PBE predicts that the (101) surface of ditantalum silicide (I4/mcm) (9.7-Å-thick slab) (remark: doubtful: it includes the strain energy of another functional's geometry) has an E_surf of 2.58 J/m^2. LDA gives the (001) surface of Ti-Cu compound TiCu2 (Cmcm) (4.4-Å-thick slab) (remark: doubtful: this method may have relaxed the cell to another structure than the given one) an E_surf of 1.96 J/m^2. WC gives the (110) surface of calcium chromate(VI) (I4_1/amd) (5.2-Å-thick slab) (remark: doubtful) an E_surf of 0.49 J/m^2. PBEsol gives the (100) surface of silver indium diselenide (P4/nmm) (3.9-Å-thick slab) an E_surf of 0.17 J/m^2. r2SCAN gives the (110) surface of alpha-caesium chloride (11.5-Å-thick slab) (remark: doubtful: it includes the strain energy of another functional's geometry) an E_surf of 0.18 J/m^2. RPBE predicts that the (001) surface of rutile hafnium dioxide (8.0-Å-thick slab) (remark: doubtful: it includes the strain energy of another functional's geometry) has an E_surf of 1.83 J/m^2. PBEsol predicts that the (001) surface of FeTi2S2Se2 (C2/m) (5.2-Å-thick slab) (remark: doubtful) has an E_surf of 1.31 J/m^2. PET-OMAD-S (machine-learned potential) predicts that the (001) surface of Au-In-Sn compound AuIn2Sn2 (C2/m) (6.4-Å-thick slab) has an E_surf of 0.37 J/m^2. LDA gives the (100) surface of lithium carbodiimide (I4/mmm) (7.4-Å-thick slab) (remark: doubtful: it includes the strain energy of another functional's geometry) an E_surf of 0.46 J/m^2. PBEsol gives the (110) surface of NiCuZn2 (Pmmm) (8.3 Å film) an E_surf of 1.46 J/m^2. PET-OMat-S (machine-learned potential) gives the (110) surface of MoGeSi (I4mm) (6.9 Å film) an E_surf of 1.70 J/m^2. PBE+D3(BJ) predicts that the (100) surface of ordered Ga0.8Al0.2P0.8As0.2 (Imm2) (7.8-Å-thick slab) (remark: doubtful: it includes the strain energy of another functional's geometry) has an E_surf of 1.01 J/m^2. MEAM (force field) predicts that the (111) surface of titanium (Fm-3m) (14.2-Å-thick slab) has an E_surf of 2.05 J/m^2. As measured, Ti (phase not stated) has a mean surface energy of 1.7 J/m² (high temperature, printed temperature unit doubtful). TPSS gives the (010) surface of HfTiO4 (P21212) (7.6 Å film) (remark: doubtful: it includes the strain energy of another functional's geometry) an E_surf of 1.35 J/m^2. PBE gives the (110) surface of PtNiGe2 (Pmc21) (12.4 Å film) an E_surf of 1.00 J/m^2. PBEsol predicts that the (111) surface of nickel disilicide (Fm-3m) (9.3-Å-thick slab) has an E_surf of 1.21 J/m^2. PBE gives the (110) surface of SnSeS (Imma) (5.3 Å film) (remark: doubtful: it includes the strain energy of another functional's geometry) an E_surf of 0.23 J/m^2. PBEsol gives the (11-20) surface of titanium chromium carbide (TiCrC2) (R-3m) (5.9-Å-thick slab) (remark: doubtful) an E_surf of 3.10 J/m^2. PBE+rVV10L gives the (001) surface of Ti-Ag compound Ti2Ag (I4/mmm) (11.8-Å-thick slab) (remark: doubtful: it includes the strain energy of another functional's geometry) an E_surf of 2.94 J/m^2. PBEsol gives the (11-20) surface of NiAl6 (R-3m) (4.2 Å film) an E_surf of 1.33 J/m^2. PET-OMat-S (machine-learned potential) predicts that the (10-10) surface of zirconium niobium nitride (Zr2NbN3) (P-3m1) (5.5-Å-thick slab) has an E_surf of 2.18 J/m^2. WC predicts that the (11-20) surface of magnesium platinum oxide (MgPtO2) (R-3m) (7.4-Å-thick slab) (remark: doubtful: it includes the strain energy of another functional's geometry) has an E_surf of 1.12 J/m^2. LDA predicts that the (010) surface of marcasite-type ruthenium diantimonide (6.7-Å-thick slab) (remark: doubtful: it includes the strain energy of another functional's geometry) has an E_surf of 1.44 J/m^2. r²SCAN+D3(BJ)-ATM predicts that the (110) surface of rutile germanium oxide (15.7-Å-thick slab) has an E_surf of 1.37 J/m^2.